Calculations on tetragonal Ti4NbRh5 (No. 123) with r²SCAN yield a bulk modulus of 208 GPa. Calculations on Sr3CaSe4 (Cmmm) with r2SCAN+rVV10 yield a bulk modulus of 48 GPa. With r2SCAN+U, we obtain for rhombohedral FeSO3 (No. 148) a bulk modulus of 76 GPa. With r²SCAN, we obtain for La2CoAl8 (P4/mmm) a bulk modulus of 79 GPa. Calculations on cubic Fe7Pt (No. 229) with r²SCAN yield a bulk modulus of 196 GPa. With r²SCAN, we obtain for orthorhombic YIr3Si2 (No. 74) a bulk modulus of 218 GPa. Calculations on monoclinic Ca3AgSi3 (No. 12) with r²SCAN yield a bulk modulus of 58 GPa. Calculations on cubic Ba6Bi2ON (No. 225) with r2SCAN+rVV10 yield a bulk modulus of 42 GPa. Calculations on triclinic Rb2HgB9Se9 (No. 2) with r²SCAN yield a bulk modulus of 13 GPa. With r²SCAN, we obtain for tetragonal Sc5Ru4Zn (No. 123) a bulk modulus of 127 GPa. Calculations on Mg3FeAl8Si10O36 (C2) with r2SCAN+U yield a bulk modulus of 133 GPa. With r²SCAN, we obtain for monoclinic Y8Rh5C12 (No. 12) a bulk modulus of 116 GPa. Calculations on hexagonal SrPt2Au3 (No. 191) with r²SCAN yield a bulk modulus of 129 GPa. With r²SCAN, we obtain for orthorhombic DyCrB4 (No. 55) a bulk modulus of 207 GPa. With r²SCAN, we obtain for MoZnAl2 (I4/mmm) a bulk modulus of 154 GPa. With r²SCAN, we obtain for monoclinic Ti3Ni2Ga4 (No. 12) a bulk modulus of 139 GPa.